Simulation summary

Calculations on tetragonal O<sub>3</sub>W (#129) (at 8 GPa) with DFT (r2SCAN) yield an enthalpy difference with respect to the P4/ncc structure of 36.41 meV per atom.